Computed values

Q: What does DFT-PBEsol give for tetragonal ordered Cd₀.₈Zn₀.₂Se [I4̄]?
A: The volume is 26.9 Å³/atom.

Q: What does DFT-r2SCAN give for the tetragonal TaVSi (100) surface [P4/nmm] (8.8 Å film)?
A: The density of states within about 0.2 eV of the Fermi level is 0.694 states/eV per atom.

Q: What does TASK give for O_{N} in a sheet of AlB₂N₃ (8.33% O)?
A: The electron affinity is 1.42 eV.

Task: estimate the DFT-r2SCAN result for the orthorhombic ordered Cd₀.₂Zn₀.₈S (100) surface [Imm2] (5.8 Å film).
Answer: ionization potential 6.22 eV

Task: estimate the rVV10 result for Al_{Ag}⁰ (site 3 of 3) in tetragonal Ag₅Al [P4/mmm] (24-atom cell).
Answer: density of states within about 0.4 eV of the Fermi level 0.261 states/eV per atom

Q: What does DFT-r2SCAN give for F_{O} (4-fold site) in orthorhombic MgCu₂O₃ [Pmmn] (1 in 24)?
A: The substitution energy is -0.75 eV.

Q: What does DFT-r2SCAN give for tetragonal Zn₂SnSe₄ [P4̄2m]?
A: The onset of strong absorption (10 per μm) is 2.285 eV, the reflectance at 589 nm is 25.81 %, the refractive index at 589 nm is 3.024, the extinction coefficient at 589 nm is 0.336, the refractive index at 193 nm is 2.192 and the extinction coefficient at 193 nm is 1.962.

Q: What does DFT-HSE06 give for Ti_{Nb} in tetragonal NbPd₃Zn₂ [P4/mmm] (1 in 4)?
A: The substitution energy is -0.34 eV.

Task: estimate the vdW-DF-C09 result for Nᵢ⁰ in orthorhombic RuRhAl₁₂ [Amm2] (28-atom cell, from the pure elements) (remark: doubtful: it includes the strain energy of another functional's geometry).
Answer: formation energy -2.03 eV

Q: What does DFT (LDA) give for the (101) surface of Sc2NiAl4Si2 [I4/mmm] (7.8 Å film) (remark: doubtful: it includes the strain energy of another functional's geometry)?
A: The surface energy is 1.61 J/m2.

Q: What does r²SCAN+rVV10 give for Va_{O}⁰ (site 2 of 4) in orthorhombic Ba₂In₂O₅ [Pmm2] (36-atom cell, from the pure elements) (remark: doubtful: it includes the strain energy of another functional's geometry)?
A: The formation energy is 3.79 eV.

Q: What does AM05 give for cubic Ge₅Sb₃ [Pm3̄m]?
A: The bulk modulus is 71 GPa.

Q: What does DFT-PBEsol give for orthorhombic ordered Nb₀.₇₅Ta₀.₂₅ [Fmmm]?
A: The volume is 17.5 Å³/atom.

Task: estimate the PET-MAD-S 1.6 (machine-learned potential) result for orthorhombic BaAg₂InSn [Imm2].
Answer: volume 27.1 Å³/atom

Q: What does r²SCAN+rVV10 give for Mo_{W}⁰ in orthorhombic ordered CrW₀.₅Mo₀.₅C₂ [Pmm2] (32-atom cell)?
A: The density of states within about 0.4 eV of the Fermi level is 0.276 states/eV per atom.

Q: What does DFT-PBEsol give for CaYAuGe [F-43m]?
A: The calculated band gap is 0.00 eV.

Task: estimate the HISS result for a thin (101̄0)-oriented layer of RhPdAs (about 11 Å thick (on the ordered crystal's own axes), with Pt for the outermost Pd).
Answer: calculated band gap 0.00 eV

Q: What does HSE06+D3 give for a 2D sheet of monoclinic HgPtCl₆ [C2/m] (1 layer)?
A: The calculated band gap is 2.48 eV.

Task: estimate the r²SCAN+rVV10 result for monoclinic PdNb₂Se₆ [C2/m].
Answer: density of states within about 0.4 eV of the Fermi level 0.189 states/eV per atom

Task: estimate the DFT-r2SCAN result for Nb_{Pt} in PtCoO₂ delafossite (1 in 7).
Answer: density of states within about 0.4 eV of the Fermi level 0.419 states/eV per atom

Task: estimate the DFT-r2SCAN result for Pt_{Al} (next to 2 Co and 6 Ru) in orthorhombic Ru₂CoAl₃ [Fmmm] (1 in 12) (remark: doubtful).
Answer: substitution energy 1.81 eV

Q: What does DFT-r2SCAN give for Va_{Pt}⁰ (site 3 of 4) in tetragonal Ca₂Pt₇GaP₃ [I4̄m2] (26-atom cell)?
A: The density of states within about 0.4 eV of the Fermi level is 0.338 states/eV per atom.

Task: estimate the DFT-r2SCAN result for rhombohedral Ir₃TeS [R3].
Answer: density of states within about 0.4 eV of the Fermi level 0.654 states/eV per atom and energy of mixing from Ir3Te2 and Ir3S2 in the R32 structure 25.22 meV/atom

Q: What does DFT-r2SCAN give for Sn substituting for Mg in MgAu3Cu [C2/c] (1 in 6)?
A: The substitution energy is 1.35 eV.